NbW3S6Se2 in Imm2, neutral W vacancy (next to 3 S and 3 Se), 24-atom cell by rVV10 -> density of states within about 0.4 eV of the Fermi energy 0.419 states/eV per atom
monoclinic zinc diarsenide, Au at the Zn position (Au_Zn) (site 1 of 2), 1 in 16 by rev-vdW-DF2 -> calculated HOMO-LUMO gap 0.000 eV